Simulation summary

Ru(CH2)(ads) → Ru(ads) + CH2(ads) on Ru(0001)
functional: harmonic transition-state theory on r2SCAN+rVV10//rev-vdW-DF2
remark: the same calculation in rev-vdW-DF2 missed its lab check on barriers
log10 of the forward rate constant in s⁻¹ (200 °C): 11.0
log10 of the forward rate constant in s⁻¹ (300 °C): 11.3
log10 of the forward rate constant in s⁻¹ (400 °C): 11.5
log10 of the backward rate constant in s⁻¹ (300 °C, per site at unit coverages): 9.1

nitrogen transfer from adsorbed CH2C(C)N to the Si-terminated (10-11) surface of hexagonal MoSi2 to form adsorbed CH2CC
functional: harmonic transition-state theory on RPBE//rev-vdW-DF2
log10 of the forward rate constant in s⁻¹ (200 °C): -1.9
log10 of the forward rate constant in s⁻¹ (300 °C): 0.8
log10 of the forward rate constant in s⁻¹ (400 °C): 2.7
log10 of the backward rate constant in s⁻¹ (300 °C, per site at unit coverages): 4.8

AlH(CH3)I* → Al(CH3)I* + H* on the Al-terminated Al3Ta(110) surface
functional: harmonic transition-state theory on optB88-vdW//rev-vdW-DF2
remark: the same calculation in rev-vdW-DF2 missed its lab check on barriers
log10 of the forward rate constant in s⁻¹ (200 °C): 6.7
log10 of the forward rate constant in s⁻¹ (300 °C): 8.0
log10 of the forward rate constant in s⁻¹ (400 °C): 8.9
log10 of the reaction probability per collision from the gas (300 °C): 0.0

the reaction SiH4* + Cl* → SiH3* + HCl* on Si-terminated TiSi(210) (axes b < c < a)
functional: harmonic transition-state theory on optB88-vdW//rev-vdW-DF2
remark: the same calculation in rev-vdW-DF2 missed its lab check on barriers; only an estimate, as no saddle converged
log10 of the forward rate constant in s⁻¹ (200 °C, per site at unit coverages): -0.3
log10 of the forward rate constant in s⁻¹ (300 °C, per site at unit coverages): 2.3
log10 of the forward rate constant in s⁻¹ (400 °C, per site at unit coverages): 4.2
log10 of the backward rate constant in s⁻¹ (300 °C, per site at unit coverages): 12.4

formation of MoCl* and N* from MoNCl* on the Mo/N-terminated β-Mo2N(001) slab
functional: harmonic transition-state theory on RPBE//rev-vdW-DF2
remark: the surface itself rearranges
log10 of the forward rate constant in s⁻¹ (200 °C): 2.9
log10 of the forward rate constant in s⁻¹ (300 °C): 4.6
log10 of the forward rate constant in s⁻¹ (400 °C): 5.9
log10 of the backward rate constant in s⁻¹ (300 °C, per site at unit coverages): 7.4

the reaction H2* + Cl* → HCl* + H* on Si-terminated TaSi2(10-12)
functional: harmonic transition-state theory on r2SCAN+rVV10//rev-vdW-DF2
remark: the same calculation in rev-vdW-DF2 missed its lab check on barriers
log10 of the forward rate constant in s⁻¹ (200 °C, per site at unit coverages): -1.6
log10 of the forward rate constant in s⁻¹ (300 °C, per site at unit coverages): 0.3
log10 of the forward rate constant in s⁻¹ (400 °C, per site at unit coverages): 1.7
log10 of the backward rate constant in s⁻¹ (300 °C, per site at unit coverages): 9.3

dissociation of adsorbed BH3 into adsorbed BH2 and H on Ir(111)
functional: harmonic transition-state theory on optB88-vdW//rev-vdW-DF2
remark: the same calculation in rev-vdW-DF2 missed its lab check on barriers; the saddle is mainly another motion than the bond's breaking; further bonds break past the saddle
log10 of the forward rate constant in s⁻¹ (200 °C): 13.0
log10 of the forward rate constant in s⁻¹ (300 °C): 13.1
log10 of the forward rate constant in s⁻¹ (400 °C): 13.1
log10 of the backward rate constant in s⁻¹ (300 °C, per site at unit coverages): 12.5
log10 of the reaction probability per collision from the gas (300 °C): 0.0

dissociation of adsorbed SiH2Cl into adsorbed SiH2 and an adsorbed Cl atom on Si-terminated IrSi(011) (axes b < a < c)
functional: harmonic transition-state theory on rev-vdW-DF2
remark: this method missed its lab check on barriers
log10 of the forward rate constant in s⁻¹ (200 °C): 11.4
log10 of the forward rate constant in s⁻¹ (300 °C): 11.7
log10 of the forward rate constant in s⁻¹ (400 °C): 11.9
log10 of the backward rate constant in s⁻¹ (300 °C, per site at unit coverages): 8.9

reaction CHNH* → CH* + NH* on Si/Ti-terminated C54-TiSi2(131) (axes a < b < c)
functional: harmonic transition-state theory on optB88-vdW//rev-vdW-DF2
remark: the same calculation in rev-vdW-DF2 missed its lab check on barriers
log10 of the forward rate constant in s⁻¹ (200 °C): 2.5
log10 of the forward rate constant in s⁻¹ (300 °C): 4.5
log10 of the forward rate constant in s⁻¹ (400 °C): 5.9
log10 of the backward rate constant in s⁻¹ (300 °C, per site at unit coverages): -6.3

Ti(NH3)Br2* → Ti(NH2)Br2* + H* on N/Ti-terminated TiN(100)
functional: harmonic transition-state theory on optB88-vdW//rev-vdW-DF2
remark: the same calculation in rev-vdW-DF2 missed its lab check on barriers
log10 of the forward rate constant in s⁻¹ (200 °C): 6.5
log10 of the forward rate constant in s⁻¹ (300 °C): 7.5
log10 of the forward rate constant in s⁻¹ (400 °C): 8.2
log10 of the backward rate constant in s⁻¹ (300 °C, per site at unit coverages): 2.5

dissociation of adsorbed BHCl into adsorbed BCl and H on Mo(321)
functional: harmonic transition-state theory on rev-vdW-DF2
remark: this method missed its lab check on barriers
log10 of the forward rate constant in s⁻¹ (200 °C): 10.3
log10 of the forward rate constant in s⁻¹ (300 °C): 10.7
log10 of the forward rate constant in s⁻¹ (400 °C): 11.1
log10 of the backward rate constant in s⁻¹ (300 °C, per site at unit coverages): 5.2

CHNH2* → CNH2* + H* on Hf/N-terminated HfN(100)
functional: harmonic transition-state theory on rev-vdW-DF2
remark: this method missed its lab check on barriers; the program warned about an electronic state
log10 of the forward rate constant in s⁻¹ (200 °C): 1.8
log10 of the forward rate constant in s⁻¹ (300 °C): 3.7
log10 of the forward rate constant in s⁻¹ (400 °C): 5.1
log10 of the backward rate constant in s⁻¹ (300 °C, per site at unit coverages): 6.2

CH3NHCH2CH2* → CH3NHCH2CH* + H* on Ni/Si-terminated NiSi(111)
functional: harmonic transition-state theory on optB88-vdW//rev-vdW-DF2
remark: the same calculation in rev-vdW-DF2 missed its lab check on barriers
log10 of the forward rate constant in s⁻¹ (200 °C): -3.5
log10 of the forward rate constant in s⁻¹ (300 °C): -0.6
log10 of the forward rate constant in s⁻¹ (400 °C): 1.4
log10 of the backward rate constant in s⁻¹ (300 °C, per site at unit coverages): -3.1

CH2OH* fragmentation step giving CH2* + OH* on an Ni(111) slab
functional: harmonic transition-state theory on optB88-vdW//rev-vdW-DF2
remark: the same calculation in rev-vdW-DF2 missed its lab check on barriers
log10 of the forward rate constant in s⁻¹ (200 °C): 7.0
log10 of the forward rate constant in s⁻¹ (300 °C): 8.1
log10 of the forward rate constant in s⁻¹ (400 °C): 8.9
log10 of the backward rate constant in s⁻¹ (300 °C, per site at unit coverages): 1.2

reaction Rh(acac)(CO)2* → Rh(CO)2* + acac* on Rh(111) precovered with 1.3 acac per nm², 1.57 nm² cell, acac: acetylacetonate
functional: harmonic transition-state theory on RPBE//rev-vdW-DF2
remark: may be too fast, as any rise to the separated fragments isn't counted
log10 of the forward rate constant in s⁻¹ (200 °C): 5.3
log10 of the forward rate constant in s⁻¹ (300 °C): 6.9
log10 of the forward rate constant in s⁻¹ (400 °C): 8.0
log10 of the reaction probability per collision from the gas (300 °C, if the layer doesn't block it): -11.4

step in which adsorbed Al(CH3)2 and adsorbed TiI4 react to give adsorbed Al(CH3)2I and adsorbed TiI3 on Al-terminated Al3Ti(110)
functional: harmonic transition-state theory on optB88-vdW//rev-vdW-DF2
remark: the same calculation in rev-vdW-DF2 missed its lab check on barriers; the saddle is only one stage's, and another may be higher; DFT didn't follow the whole path; further bonds break past the saddle
log10 of the forward rate constant in s⁻¹ (200 °C, per site at unit coverages): 9.9
log10 of the forward rate constant in s⁻¹ (300 °C, per site at unit coverages): 10.2
log10 of the forward rate constant in s⁻¹ (400 °C, per site at unit coverages): 10.5

the reaction CH3N(CH)CH2CH2N(CH3)CH3* → CH3N(C)CH2CH2N(CH3)CH3* + H* on Al/Ni-terminated NiAl(110)
functional: harmonic transition-state theory on optB88-vdW//rev-vdW-DF2
remark: the same calculation in rev-vdW-DF2 missed its lab check on barriers
log10 of the forward rate constant in s⁻¹ (200 °C): 5.6
log10 of the forward rate constant in s⁻¹ (300 °C): 7.1
log10 of the forward rate constant in s⁻¹ (400 °C): 8.2
log10 of the backward rate constant in s⁻¹ (300 °C, per site at unit coverages): 5.6

dissociation of adsorbed WOCl4 into WCl4* and O* on Si-terminated t-WSi2(112) (tetragonal)
functional: harmonic transition-state theory on optB88-vdW//rev-vdW-DF2
remark: the same calculation in rev-vdW-DF2 missed its lab check on barriers; the surface itself rearranges; a lower path, on which other bonds change too, may exist; a reactant or product has no intact minimum
log10 of the forward rate constant in s⁻¹ (200 °C): 0.8
log10 of the forward rate constant in s⁻¹ (300 °C): 2.9
log10 of the forward rate constant in s⁻¹ (400 °C): 4.3
log10 of the reaction probability per collision from the gas (300 °C): 0.0

SiBr3I* → SiBr3* + I* on the Si-terminated NbSi2(10-12) surface
functional: harmonic transition-state theory on rev-vdW-DF2
remark: this method missed its lab check on barriers
log10 of the forward rate constant in s⁻¹ (200 °C): 11.9
log10 of the forward rate constant in s⁻¹ (300 °C): 12.0
log10 of the forward rate constant in s⁻¹ (400 °C): 12.1
log10 of the backward rate constant in s⁻¹ (300 °C, per site at unit coverages): -1.8
log10 of the reaction probability per collision from the gas (300 °C): -0.1

reaction Ni(iPr-dad)2* → Ni(CH3CH(CH3)NCHCNCH(CH3)CH3)(iPr-dad)* + H* on Si-terminated NiSi2(111), iPr-dad: 1,4-diisopropyl-1,4-diazabutadiene
functional: harmonic transition-state theory on rev-vdW-DF2
remark: this method missed its lab check on barriers
log10 of the forward rate constant in s⁻¹ (200 °C): 1.0
log10 of the forward rate constant in s⁻¹ (300 °C): 3.1
log10 of the forward rate constant in s⁻¹ (400 °C): 4.5
log10 of the backward rate constant in s⁻¹ (300 °C, per site at unit coverages): -15.5
log10 of the reaction probability per collision from the gas (300 °C): -5.0

reaction EtCpH* → (EtCp)* + H* on Ni-terminated δ-Ni2Si(100) (axes b < a < c), EtCpH: 1-ethylcyclopentadiene
functional: harmonic transition-state theory on optB88-vdW//rev-vdW-DF2
remark: the same calculation in rev-vdW-DF2 missed its lab check on barriers
log10 of the forward rate constant in s⁻¹ (200 °C): 5.3
log10 of the forward rate constant in s⁻¹ (300 °C): 6.8
log10 of the forward rate constant in s⁻¹ (400 °C): 7.8
log10 of the backward rate constant in s⁻¹ (300 °C, per site at unit coverages): 7.6
log10 of the reaction probability per collision from the gas (300 °C): 0.0

reaction Pt(MeCp)(CH3)2* → Pt(CH3)2* + (MeCp)* on Pt(111)
functional: harmonic transition-state theory on rev-vdW-DF2
remark: this method missed its lab check on barriers
log10 of the forward rate constant in s⁻¹ (200 °C): 10.3
log10 of the forward rate constant in s⁻¹ (300 °C): 10.9
log10 of the forward rate constant in s⁻¹ (400 °C): 11.3
log10 of the backward rate constant in s⁻¹ (300 °C, per site at unit coverages): 6.1

dissociation of adsorbed CH3CH(CH)NC(CH3)O into adsorbed CH3CH(C)NC(CH3)O and H on Co(0001)
functional: harmonic transition-state theory on RPBE//rev-vdW-DF2
log10 of the forward rate constant in s⁻¹ (200 °C): 8.8
log10 of the forward rate constant in s⁻¹ (300 °C): 9.6
log10 of the forward rate constant in s⁻¹ (400 °C): 10.2
log10 of the backward rate constant in s⁻¹ (300 °C, per site at unit coverages): 8.1

ring-to-chain isomerization of adsorbed C6 on Si-terminated Mo3Si(110), chain-C6: a chain of bare carbon atoms, ring-C6: a ring of bare carbon atoms
functional: harmonic transition-state theory on RPBE//rev-vdW-DF2
log10 of the forward rate constant in s⁻¹ (200 °C): 6.6
log10 of the forward rate constant in s⁻¹ (300 °C): 7.8
log10 of the forward rate constant in s⁻¹ (400 °C): 8.7
log10 of the backward rate constant in s⁻¹ (300 °C): 1.3